{"formula": "rhombohedral Ga5N3As2", "sg": "R3m", "case": "at the lattice parameters of Ga5N3P2", "xc": "DFT-r2SCAN", "electronic DOS in a window of about ±0.2 eV centered on the Fermi energy [states/eV per atom]": 0.046}
{"formula": "cubic MgPtCuSn", "sg": "F-43m", "xc": "PBEsol+SOC", "electronic DOS in a window of about ±0.2 eV centered on the Fermi energy [states/eV per atom]": 0.260, "Fermi velocity averaged over the Fermi surface [10⁵ m/s]": 10.19, "stiffness matrix element C11 [GPa]": 122.3, "stiffness matrix element C12 [GPa]": 122.5, "stiffness matrix element C44 [GPa]": 64.33}
{"formula": "TiTaGe", "sg": "Pmmn", "xc": "DFT-PBEsol", "electronic DOS in a window of about ±0.2 eV centered on the Fermi energy [states/eV per atom]": 0.670, "Voigt–Reuss–Hill shear modulus [GPa]": 61.85, "isotropic Young's modulus in the Voigt–Reuss–Hill (VRH) scheme [GPa]": 164.5, "free-carrier plasma energy averaged over all directions [eV]": 3.737, "ρ × λ (directional average) [10⁻¹⁶ Ω m²]": 14.20, "polycrystalline Poisson's ratio ν (Hill average)": 0.330}
{"formula": "In4PSb3", "sg": "R3m", "case": "-4.5% biaxial strain in the (0001) plane", "xc": "optB86b-vdW", "electronic DOS in a window of about ±0.2 eV centered on the Fermi energy [states/eV per atom]": 0.067}
{"formula": "CaRu2Al3", "sg": "P4/mmm", "xc": "DFT (LDA)", "electronic DOS in a window of about ±0.2 eV centered on the Fermi energy [states/eV per atom]": 0.593}
{"formula": "tetragonal V5MoSi2", "sg": "P-4m2", "xc": "DFT-HSE06", "remark": "doubtful: the average over energy may be far from the value at the Fermi level itself, and can even change the other way", "electronic DOS in a window of about ±0.2 eV centered on the Fermi energy [states/eV per atom]": 0.904}
{"formula": "tetragonal LaRh2B2O", "sg": "I4/mmm", "case": "+3% shear, axes [110] and [001]", "xc": "vdW-DF3-opt1", "electronic DOS in a window of about ±0.2 eV centered on the Fermi energy [states/eV per atom]": 0.353, "strain energy E_s [meV/atom]": 3.277, "shear stress [GPa]": 2.785}
{"formula": "ε-Au3In", "case": "under biaxial strain of -1.5% in the (001) plane", "xc": "DFT-HSE06", "electronic DOS in a window of about ±0.2 eV centered on the Fermi energy [states/eV per atom]": 0.259, "strain energy E_s [meV/atom]": 4.544, "mean in-plane normal stress in the tension-positive convention [GPa]": -2.319}
{"formula": "tetragonal MgY2Cu", "sg": "P4/mmm", "xc": "optB88-vdW", "electronic DOS in a window of about ±0.2 eV centered on the Fermi energy [states/eV per atom]": 1.056, "Fermi velocity averaged over the Fermi surface [10⁵ m/s]": 2.735}
{"formula": "V2AlC MAX phase", "case": "[11-20] axis strained uniaxially by -1%", "xc": "DFT-r2SCAN", "electronic DOS in a window of about ±0.2 eV centered on the Fermi energy [states/eV per atom]": 0.538, "strain energy E_s [meV/atom]": 1.220, "longitudinal stress in uniaxial tension (+) or compression (−) [GPa]": -3.204}
{"formula": "orthorhombic ZnAg3", "sg": "Pmmm", "case": "at the lattice parameters of MgAg3", "xc": "DFT-PBEsol", "electronic DOS in a window of about ±0.2 eV centered on the Fermi energy [states/eV per atom]": 0.296, "Fermi velocity averaged over the Fermi surface [10⁵ m/s]": 11.08, "free-carrier plasma energy averaged over all directions [eV]": 8.733, "ρ × λ (directional average) [10⁻¹⁶ Ω m²]": 8.630}
{"formula": "WCu2Ag", "sg": "P4/mmm", "case": "on the lattice of WPd2Ag", "xc": "vdW-DF3-opt1", "electronic DOS in a window of about ±0.2 eV centered on the Fermi energy [states/eV per atom]": 0.601, "Fermi velocity averaged over the Fermi surface [10⁵ m/s]": 4.401}
{"formula": "orthorhombic TiTaW4", "sg": "Cmmm", "xc": "DFT-r2SCAN", "electronic DOS in a window of about ±0.2 eV centered on the Fermi energy [states/eV per atom]": 0.664}
{"formula": "MAX-phase V2GaC", "case": "[11-20] axis strained uniaxially by +1.2%", "xc": "DFT (LDA)", "electronic DOS in a window of about ±0.2 eV centered on the Fermi energy [states/eV per atom]": 0.549, "strain energy E_s [meV/atom]": 1.549, "longitudinal stress in uniaxial tension (+) or compression (−) [GPa]": 3.691}
{"formula": "ScAuC2", "sg": "Amm2", "case": "on the lattice of ScNiC2", "xc": "TM", "electronic DOS in a window of about ±0.2 eV centered on the Fermi energy [states/eV per atom]": 0.226, "Fermi velocity averaged over the Fermi surface [10⁵ m/s]": 4.497}
{"formula": "orthorhombic Zr2HgN", "sg": "Cmcm", "case": "at the lattice parameters of Zr2ZnN", "xc": "r²SCAN+D3(BJ)+SOC", "electronic DOS in a window of about ±0.2 eV centered on the Fermi energy [states/eV per atom]": 0.411}